r2SCAN ΔSCF on r2SCAN+rVV10 geometries gives a B atom (bonded to 3 H, and to Si and 2 Ni of the surface) of intact adsorbed BH3 on bare NiSi(010), in the setting Pnma, whose b is the shortest axis (coverage 0.89 per nm²) (remark: its lab check passed, but had no case like this; the thin slab distorts; the surface is metastable, as it has a lower form) a B 1s core-level binding energy (CLBE, Fermi-level reference, aligned to one measured peak) of 188.66 eV. PBEsol ΔSCF on r2SCAN+rVV10 geometries gives a B atom (bonded to 3 Cl, and to O of the surface) of intact adsorbed BCl3 on β-Si3N4(0001) with 6.0 OH and 6.0 NH per nm² (coverage 0.67 per nm²) (remark: its lab check passed, but had no case like this; the surface is metastable, as it has a lower form; a bond of the surface opens) an E_B(B 1s) (adsorbate-free surface E_vac = 0, calibrated to one experimental line) of 198.12 eV.